DFT results

formula; space group; system; theory; remark; result; experiment
rubidium potassium cadmium fluoride RbKCd2F6; Fm-3m; -; vdW-DF2; doubtful; hole mass (harmonic mean over directions) 1.044 m_e; -
WTi3O8; C222; -; DFT-PBE; -; largest spin moment on one atom 0.281 μB; -
lead scandium zirconium oxide PbSc2ZrO6; I-42m; -; DFT-PBE; -; calculated band gap 2.7 eV; -
galena (lead sulphide); Fm-3m; -; DFT-PBEsol; -; calculated smallest direct gap 0.194 eV; smallest direct gap = 0.41 eV (rocksalt, 300 K)
lutetium orthotantalate; Cmmm; -; SevenNet-0 (machine-learned potential); -; "shear modulus (Hill average) 79.23 GPa; Young's modulus (Hill average) 206.8 GPa; Poisson's ratio (Hill average) 0.305; longitudinal speed of sound in a polycrystal 5.622 km/s; transverse speed of sound in a polycrystal 2.979 km/s; elastic Debye temperature 421.4 K"; -
hafnium tin selenide HfSnSe4; P-3m1; +1.6% biaxial strain in the (0001) plane; optB88-vdW; doubtful: the gap is so narrow that the bands may be inverted; hole mass (harmonic mean over directions) 0.460 m_e; -
HgGeS2; P-6m2; -; vdW-DF; doubtful: it includes the strain energy of another functional's geometry; energy of formation -0.1 eV/atom; -
intermetallic AgMg; R-3m; -; AM05; doubtful; mean Fermi velocity 11.61 10⁵ m/s; -